Simulation summary

| compound | space group | system | experiment | method | remark | result |
|---|---|---|---|---|---|---|
| NbVN2 | Imm2 | - | - | revPBE | - | electronic DOS in a window of about ±0.2 eV centered on the Fermi energy 0.149 states/eV per atom |
| Cu5NiSn2 | Pmm2 | under uniaxial strain of +2.4% in the [001] direction | - | DFT-PBEsol | - | electronic DOS in a window of about ±0.2 eV centered on the Fermi energy 0.339 states/eV per atom; axial stress under uniaxial loading (tensile positive) 2.227 GPa |
| SnTe4Zr | - | free-standing 2D crystal | - | DFT-PBE | - | electronic DOS in a window of about ±0.2 eV centered on the Fermi energy 0.314 states/eV per atom |
| ReS4W | P-6m2 | keeping the WReSe4 lattice | - | DFT-PBE | - | electronic DOS in a window of about ±0.2 eV centered on the Fermi energy 0.440 states/eV per atom |
| C4MoSi3 | P3m1 | +1.5% [11-20]/[1-100] shear strain | - | DFT-PBEsol | - | electronic DOS in a window of about ±0.2 eV centered on the Fermi energy 0.264 states/eV per atom; E(ε) − E(0) 0.792 meV/atom; shear stress 1.696 GPa |
| SbTeTh | P4/nmm | under biaxial strain of +2% in the (100) plane | - | DFT-PBEsol | doubtful | electronic DOS in a window of about ±0.2 eV centered on the Fermi energy 0.504 states/eV per atom |
| O2Sb | P4_2/mnm | keeping the BiO2 lattice | - | DFT-r2SCAN | - | electronic DOS in a window of about ±0.2 eV centered on the Fermi energy 0.335 states/eV per atom |
| PtRu3 | Pmm2 | - | - | vdW-DF2 | - | electronic DOS in a window of about ±0.2 eV centered on the Fermi energy 1.343 states/eV per atom; average band velocity magnitude at E_F 3.205 10⁵ m/s |
| NiAs-type ScTe | P63/mmc | started as NiAs type | - | DFT-r2SCAN | - | electronic DOS in a window of about ±0.2 eV centered on the Fermi energy 0.688 states/eV per atom; average band velocity magnitude at E_F 3.793 10⁵ m/s |
| HfMoSe2Te2 | P2/m | - | - | DFT-r2SCAN | - | electronic DOS in a window of about ±0.2 eV centered on the Fermi energy 0.625 states/eV per atom |
| ScAuGe | P63mc | - | - | DFT-PBEsol | doubtful | electronic DOS in a window of about ±0.2 eV centered on the Fermi energy 0.171 states/eV per atom |
| Fe2Co2PtAu3 | P4mm | on the lattice of Fe2Co2PtNi3 | - | DFT-PBEsol | - | electronic DOS in a window of about ±0.2 eV centered on the Fermi energy 0.703 states/eV per atom; spin polarization near E_F -55.25 %; maximum local spin moment 2.682 μB |
| AlGaNSb | R3m | - | - | PW91 | - | electronic DOS in a window of about ±0.2 eV centered on the Fermi energy 0.413 states/eV per atom; average band velocity magnitude at E_F 5.479 10⁵ m/s |
| NbS4W | Cm | under biaxial strain of +2.4% in the (100) plane | - | PBE+D3(BJ) | - | electronic DOS in a window of about ±0.2 eV centered on the Fermi energy 0.431 states/eV per atom; E(ε) − E(0) 15.69 meV/atom; average in-plane stress (tensile positive) 5.908 GPa |
| body-centered tetragonal In | - | - | C11 45.2 GPa (tetragonal, single crystal), C12 40 GPa (single crystal), C13 40.5 GPa (single crystal, 293 K), C33 44.3 GPa (tetragonal, single crystal, 300 K, adiabatic) | DFT-PBEsol | - | electronic DOS in a window of about ±0.2 eV centered on the Fermi energy 0.472 states/eV per atom; average band velocity magnitude at E_F 14.82 10⁵ m/s; second-order elastic constant C11 41.92 GPa; second-order elastic constant C12 47.68 GPa; second-order elastic constant C13 42.46 GPa; second-order elastic constant C33 44.64 GPa |
| P2Zn3 | Pn-3m | P = 8 GPa | - | DFT-PBE | - | electronic DOS in a window of about ±0.2 eV centered on the Fermi energy 0.116 states/eV per atom |